TASK predicts that a regular As-As bond with an added S atom near the Al2O3/As-terminated In0.5Ga0.5As(001) interface (d = 1.2 Å into In0.5Ga0.5As, interface 1: upper As-term. In0.5Ga0.5As(001)/Al2O3) (remark: one site in one model; the passivant doesn't stay bonded at the defect; includes a wider rearrangement of the stack; the same calculation in HSE06 missed its lab check) has a transition level above valence band of In0.5Ga0.5As (+1/0) of 0.14 eV and a transition level above valence band of In0.5Ga0.5As (0/-2) of 0.76 eV. HSE06 on r2SCAN geometries predicts that an O atom (bonded to 1 Ga and 3 Zn; 3.52 Å from the defect) at interstitial H (charge -1; as H on metal; nearest metals Zn at 1.7 Å, Ga at 1.7 Å, Zn at 2.5 Å, Zn at 2.9 Å and Zn at 3.1 Å) in amorphous multicomponent oxide with In, Ga and Zn cations in a mole ratio of 1:3:6 (remark: such values missed their lab check; a learned potential made the glass; usually not the lowest form at this charge; the sign means little, as η is near 1) has a quadrupole coupling C_Q of ¹⁷O of 2.32 MHz. r²SCAN gives aluminum on the indium sublattice at the In-core 30° Shockley partial dislocation in cubic InP (space group F-43m) (Burgers vector 1/6⟨112⟩, line along ⟨110⟩, glide plane (111), core structure: glide set, with its core atoms paired along the line, one defect per 16.7 Å of line) a distance from Al to its nearest atom (in the bulk, charge 0) of 2.40 Å, a Löwdin charge of Al (in the bulk, charge 0) of 0.41 e and a relaxation volume (in the bulk, charge 0) of -12.1 Å³. r2SCAN+rVV10 gives an isolated Ir adatom on a 1T-PtSe2 monolayer (remark: the adatom is metastable, as it's lower once it enters or rearranges the surface) a distance to the nearest Se atom (at its lowest site) of 2.35 Å, a height above the clean surface's outermost atom (at its lowest site) of -0.09 Å, a Bader charge (at its lowest site) of 0.17 e and a magnitude of its Hirshfeld spin moment (at its lowest site) of 0.52 μB. PBEsol ΔSCF on r2SCAN+rVV10 geometries predicts that an O atom (bonded to C and Si; accepting an H bond from N, accepting an H bond from O) of intact adsorbed (3-aminopropyl)triethoxysilane on amorphous Al2O3 with 7.2 OH groups/nm² (surface coverage 0.45 nm⁻²) (remark: not checked against measurements; one small patch, and a learned potential made the glass; the surface is metastable, as it has a lower form) has a core-level O 1s binding-energy shift (relative to O bonded to C and Si in gaseous APTES) of 0.33 eV. r2SCAN ΔSCF predicts that a Ga atom (with a share of the trapped electrons; neighbours O at 1.85, 1.87 and 1.89 Å; nearest metal Ga at 2.39 Å; 3.36 Å from the defect) at interstitial H (charge -1; as a hydroxyl; nearest metals Ga at 2.3 Å, Ga at 2.5 Å, Ga at 2.6 Å, Zn at 2.7 Å and Ga at 2.9 Å) in a-Ga-Zn-O (cation ratio Ga:Zn = 5:1) (remark: not checked against measurements; a learned potential made the glass; metals trap two of the electrons; without the cell's charged background, about 0.2 eV higher per unit of positive charge) has a core-level Ga 2p binding-energy shift (relative to its element's mean in the defect-free film) of -0.40 eV. r2SCAN+rVV10 predicts that the band of the bend of OH bonded to Hf and Si (mixed with the Si-O stretch of OH bonded to Si; bend of OH bonded to Si; the higher in wavenumber of 2 such; 2 modes per cell) at the reacting site before the step Hf-O-H* + HfCl4 → Hf-O-HfCl3* + HCl (earlier: HfCl4 binds at O-H and loses Cl as HCl, then H2O replaces the grafted group's Cl with OH, releasing HCl (three times)) on α-cristobalite SiO2(101) with 4.9 single silanols per nm² (1.6 nm² cell) (remark: such values missed their lab check in r2SCAN+rVV10) has a harmonic wavenumber of the band's lowest mode of 998 cm-1, a harmonic wavenumber of the band's highest mode of 1016 cm-1, a harmonic wavenumber (as seen by a field normal to the surface) of 998 cm-1 and a harmonic wavenumber (as seen by a field parallel to the surface) of 1005 cm-1. r2SCAN on HSE06 geometries gives substitutional Se (SeC) in diamond (C) (charge -1, spin 1/2, about Cs symmetry, nucleus: C with 4 C at 1.53 to 1.57 Å, 3.07 Å from the atom with the most spin, mean of 2 alike) (remark: this charge is never the stable one; probably depends on the cell's size; in a test radical the isotropic part was over 25% off the all-electron value) an isotropic ¹³C hyperfine coupling a of 31.0 MHz and an axial ¹³C hyperfine coupling b (A∥ = a + 2b) of 0.90 MHz. HSE06 on r2SCAN geometries gives an O atom (bonded to 4 In; 3.50 Å from the defect) at interstitial H (charge -1; as H on metal; nearest metals In at 1.9 Å, In at 2.2 Å, Ga at 2.9 Å, Zn at 2.9 Å and In at 3.1 Å) in amorphous multicomponent oxide with In, Ga and Zn cations in a mole ratio of 10:1:1 (remark: such values missed their lab check; a learned potential made the glass; usually not the lowest form at this charge; the sign means little, as η is near 1) a quadrupole coupling C_Q of ¹⁷O of 2.41 MHz. ωB97M-V/SMD//B3LYP-D4 gives the SiF3-CH=CH2 Si-C bond cleaved by OH⁻ in water (cluster model of an as-made or plasma-treated low-k film) (3 added explicit waters, c(etchant) = 1 mol/L, along the associative path) (remark: this method missed its lab check) an electronic energy of the reactant complex relative to the separated reactants of -18.7 kJ/mol, an electronic energy of the first intermediate relative to the separated reactants (adduct) of -138.1 kJ/mol, an electronic energy of the second transition state relative to the separated reactants (Si-O forms) of -94.3 kJ/mol, an electronic energy of the second intermediate relative to the separated reactants (adduct) of -100.7 kJ/mol, an electronic energy of the third transition state relative to the separated reactants (Si-C breaks and H transfer) of -2.5 kJ/mol and an electronic energy of the product complex relative to the separated reactants of -231.2 kJ/mol. harmonic transition-state theory on r2SCAN+rVV10//rev-vdW-DF2 predicts that the reaction cyclo[C(CHC)CHCHCHCH]* → cyclo[C(CHC)CCHCHCH]* + H* on Al-terminated Ni2Al3(10-11) (remark: the same calculation in rev-vdW-DF2 missed its lab check on barriers) has a log10 of the forward rate constant in s⁻¹ (200 °C) of -1.2, a log10 of the forward rate constant in s⁻¹ (300 °C) of 1.4, a log10 of the forward rate constant in s⁻¹ (400 °C) of 3.2 and a log10 of the backward rate constant in s⁻¹ (300 °C, per site at unit coverages) of 2.2. PBEsol on rescaled r2SCAN geometries gives the Ni-B pair (Ni on Cu's site and interstitial B) in Cu (space group Fm-3m) (108-site supercell) (remark: not checked against measurements; the lone B has another site of nearly the same energy; only an order of magnitude, with no vibrational entropy) a log10 of the equilibrium pairing constant (the pairs' concentration over the product of the lone atoms', all per host atom, in dilute solution at 100 °C) of 6.8 and a log10 of the equilibrium pairing constant (the pairs' concentration over the product of the lone atoms', all per host atom, in dilute solution at 400 °C) of 4.1. r2SCAN molecular dynamics gives a struck Al lattice atom in hexagonal AlN (space group P63mc) (wurtzite phase, recoil atom with 4 N bonds, 192-atom simulation cell, 0 K, recoil direction [-0.52 1 -0.48 0.13] at 41° to a bonded neighbour, trajectory missing the Al atom 3.1 Å ahead by 0.4 Å) a farthest excursion of the struck atom (after a recoil of 11.9 eV) of 1.72 Å, a farthest excursion of the struck atom (after a recoil of 14.3 eV) of 1.91 Å, a farthest excursion of the struck atom (after a recoil of 17.2 eV) of 2.08 Å, a farthest excursion of the struck atom (after a recoil of 20.6 eV) of 2.23 Å, a farthest excursion of the struck atom (after a recoil of 24.8 eV) of 2.36 Å and a farthest excursion of the struck atom (after a recoil of 29.7 eV) of 2.50 Å. r2SCAN+rVV10 gives a single Pb adatom on Ru(0001) (remark: the program warned about an electronic state) an energy in the hcp hollow less that in the fcc hollow of -0.023 eV. r2SCAN+rVV10 predicts that Ag_4 on bare CoSi2(111) terminated by a Si-Co-Si trilayer (prior to any reaction with the substrate) (remark: this method missed its lab check) has an energy of the heaped or upright form less the flat-lying form of 0.74 eV. optB88-vdW//rev-vdW-DF2 gives N2H4* → NH2NH* + H* on Rh(111) precovered with 3.0 PF3/nm² (supercell area of 1.01 nm²) (remark: not checked against measurements) a reaction energy (each species adsorbed separately) of -0.19 eV.